DFT results

one CO molecule on free-standing monolayer H-phase MoS$_{2}$ with a seven-atom vacancy of one Mo and its six S neighbours (chemisorbed) was studied in HSE06-D3(BJ) on r²SCAN+rVV10 geometries (remark: one such state, which may not be the lowest), where its largest counter-aligned local moment, magnitude within its PAW sphere equals 0.83 μB, its m$_{max}$ in the PAW sphere equals 0.90 μB and its calculated Γ-point band gap (74-atom sheet supercell) equals 0.81 eV.